Crystal & Space group & Method & Volume [Å³/atom] \\
\hline
Mg3 Rh1 Sc4 & P4/mmm, No. 123 & r2SCAN meta-GGA & 22 \\